Calculated properties

Formula & System & Theory & Remark & gas-phase electronic energy term in the Gibbs free energy barrier ΔG‡ at 25 °C [kJ/mol] & Contribution of implicit solvation to the free energy of activation at 25 °C [kJ/mol] & ZPE correction to the activation free energy at 25 °C [kJ/mol] & Thermal enthalpy part of the Gibbs energy barrier at 25 °C [kJ/mol] & Entropic contribution (−TΔS‡) to the Gibbs free energy of activation at 25 °C [kJ/mol] \\
\hline
cleavage of the Al–N bond by aqueous Cl⁻ in the Al(OH)$_2$(H$_2$O)-NHAl(OH)$_2$(H$_2$O) cluster model of AlN & 1 M etchant, 3 more waters treated explicitly, bond from the metal to the incoming group forms first & ωB97M-V/SMD//B3LYP-D4 & this method missed its lab check; the metal has fewer neighbors than in many solids, so may react far more easily than its film; the metal may hold too few waters; ωB97M-V's barriers on metals are below measured ones; forms with a further bridge, which can be much lower, were left out & -152.4 & 137.7 & 9.7 & -3.1 & 61.3 \\
aqueous oxidation of the Si-Si bond of SiH2(OH)-SiH2CH3 (a cluster model of carbon-doped silicon) by peracetic acid & microsolvated by 3 additional H2O, c(etchant) = 1 mol/L, oxidation in multiple steps & ωB97M-V/SMD//B3LYP-D4 & this method missed its lab check & 34.4 & -12.8 & 3.5 & 2.6 & 46.6 \\